Simulation summary

Q: What does r²SCAN give for AlGe3N5 (P21)?
A: The formation energy per atom is -0.42 eV per atom.

Q: What does r2SCAN+rVV10 give for monoclinic Mg2(CH2O2N)(BO3) (P2_1)?
A: The formation energy per atom is -1.93 eV per atom.

Task: estimate the r²SCAN result for monoclinic Nb2Rh2B3 (C2/m).
Answer: formation energy per atom -0.59 eV per atom

Q: What does r²SCAN give for tetragonal TiCrGe (P4/nmm)?
A: The formation energy per atom is -0.46 eV per atom.

Task: estimate the r2SCAN+rVV10 result for triclinic DyAl2PBr6 (P-1).
Answer: formation energy per atom -1.44 eV per atom

Q: What does r2SCAN+U give for tetragonal iron(III) fluoride (FeF3) (P4_12_12)?
A: The formation energy per atom is -2.45 eV per atom.
In the lab, FeF3 (trigonal, R-3c) shows a formation enthalpy of -1042 kJ/mol.

Q: What does r²SCAN give for rhombohedral Hf4Mn3Zn6 (R-3m)?
A: The formation energy per atom is -0.21 eV per atom.

Q: What does r²SCAN give for MoAl4C3 (R-3m)?
A: The formation energy per atom is -0.16 eV per atom.

Task: estimate the r²SCAN result for CrVO4-type gallium phosphate.
Answer: formation energy per atom -2.28 eV per atom
Measurements on GaPO4 (trigonal, P3121) find a formation enthalpy of -1413 kJ/mol.

Task: estimate the r2SCAN+U result for orthorhombic vanadium(III) oxyfluoride (VOF) (Cmmm).
Answer: formation energy per atom -2.73 eV per atom

Q: What does r²SCAN give for tetragonal Be8SiC5 (I-4m2)?
A: The formation energy per atom is -0.21 eV per atom.

Q: What does r²SCAN give for Mg2SiO4 (I-42d)?
A: The formation energy per atom is -3.02 eV per atom.
Measurements on Mg2SiO4 (Pnma) find a formation enthalpy of -2176.9 kJ/mol (single crystal, 298.15 K, HF solution calorimetry).

Q: What does r2SCAN+rVV10 give for rhombohedral NiCoTe3 (R-3m)?
A: The formation energy per atom is -0.17 eV per atom.

Task: estimate the r2SCAN+rVV10 result for tetragonal ScInSe3 (I4_1/amd).
Answer: formation energy per atom -1.29 eV per atom

Q: What does r²SCAN give for MgFeCu2 (I-4m2)?
A: The formation energy per atom is 0.21 eV per atom.

Task: estimate the r2SCAN+rVV10 result for trigonal Rh2Si2Se (P-3m1).
Answer: formation energy per atom -0.53 eV per atom

Task: estimate the r²SCAN result for monoclinic Bi2GeSe5 (P2_1/c).
Answer: formation energy per atom -0.39 eV per atom

Task: estimate the r2SCAN+rVV10 result for Sc4C3 (I-43d).
Answer: formation energy per atom -0.67 eV per atom

Q: What does r2SCAN+rVV10 give for Ti2Au5As2 (Cmcm)?
A: The formation energy per atom is -0.43 eV per atom.

Task: estimate the r²SCAN result for tetragonal Cs2KMnH6 (I4/mmm).
Answer: formation energy per atom -0.22 eV per atom

Task: estimate the r2SCAN+rVV10 result for Ag4MnO3S (P-1).
Answer: formation energy per atom -0.87 eV per atom

Q: What does rev-vdW-DF2 give for orthorhombic nitrogen dioxide (NO2) (Pnma)?
A: The formation energy per atom is -0.20 eV per atom.

Q: What does r²SCAN give for BaAu3GaS4 (C2221)?
A: The formation energy per atom is -0.83 eV per atom.

Q: What does r2SCAN+rVV10 give for orthorhombic HfRu2Se6 (Pnnm)?
A: The formation energy per atom is -0.66 eV per atom.